DFT results

Q: What does AM05 give for rock-salt SnTe?
A: The longitudinal acoustic velocity (polycrystalline average) is 3.683 km/s, the polycrystalline transverse sound velocity is 2.192 km/s and the Debye characteristic temperature from elastic data is 227.8 K.
As measured, SnTe (Fm-3m) has a longitudinal speed of sound of 3005 m/s, a transverse speed of sound of 1838 m/s and a Debye temperature of 150 K (rock salt, 300 K).

Q: What does PET-OMAD-S (machine-learned potential) give for GaInSb₂ in Ima2?
A: The longitudinal acoustic velocity (polycrystalline average) is 3.616 km/s, the polycrystalline transverse sound velocity is 2.011 km/s and the Debye characteristic temperature from elastic data is 211.0 K.

Q: What does MACE-MPA-0 (machine-learned potential) give for AlRuO₃ in Pm3̄m (remark: not the ground state)?
A: The longitudinal acoustic velocity (polycrystalline average) is 7.029 km/s, the polycrystalline transverse sound velocity is 3.721 km/s and the Debye characteristic temperature from elastic data is 578.8 K.

Q: What does SevenNet-0 (machine-learned potential) give for MgZnAl₄O₈ in F4̄3m?
A: The longitudinal acoustic velocity (polycrystalline average) is 8.693 km/s, the polycrystalline transverse sound velocity is 4.734 km/s and the Debye characteristic temperature from elastic data is 736.0 K.